ScY3La (C2/c) / r2SCAN / average volume of lanthanum atoms by Bader partitioning: 37.9 Å3 / average volume of yttrium atoms by Bader partitioning: 29.5 Å3 / average volume of scandium atoms by Bader partitioning: 36.5 Å3
AcYbON (Pca2_1) / r2SCAN / average volume of ytterbium atoms by Bader partitioning: 17.3 Å3 / average volume of actinium atoms by Bader partitioning: 26.4 Å3 / average volume of oxygen atoms by Bader partitioning: 17.0 Å3 / average volume of nitrogen atoms by Bader partitioning: 20.8 Å3
Sn6Ag6Y (Immm) / r2SCAN / average volume of yttrium atoms by Bader partitioning: 18.4 Å3 / average volume of silver atoms by Bader partitioning: 19.3 Å3 / average volume of tin atoms by Bader partitioning: 25.4 Å3
ZnCa2Ge2O7 (P-42_1m) / r2SCAN / average volume of calcium atoms by Bader partitioning: 12.8 Å3 / average volume of zinc atoms by Bader partitioning: 10.1 Å3 / average volume of germanium atoms by Bader partitioning: 8.3 Å3 / average volume of oxygen atoms by Bader partitioning: 15.9 Å3